Calculated properties

According to HISS, hydrogen interstitial defect in a-In-Ga-O, In/Ga = 3/1 (180-atom model no. 6) (remark: a learned potential made the glass; not checked against measurements) has a thermodynamic transition level (+1/-1) below EC (most favorable site per charge state, only hydride configurations at q = -1) of -0.57 eV and a +1/-1 transition level depth below the conduction band edge, from the global-minimum site of each charge state of -0.40 eV.